Simulation summary

[DFT (PBE)] trigonal NiCoFe [P3m1], neutral nickel antisite on the iron site, (0001) biaxial strain ε = +1.5%, 27-atom cell, relative to the pure elements: E_form = -0.28 eV
[LAK] hexagonal Ni2P [P-62m], neutral phosphorus antisite on the nickel site (11-fold site), 27-atom supercell: density of states within about 0.4 eV of the Fermi energy = 0.471 states/eV per atom
[DFT (PBE)] trigonal AlYN2 [P3m1], (11-20) face, slab thickness = 6.9 Å: electron affinity χ = 1.94 eV
[LAK] orthorhombic ordered Sn0.25Ge0.75 [Fmm2]: density of states within about 0.4 eV of the Fermi energy = 0.039 states/eV per atom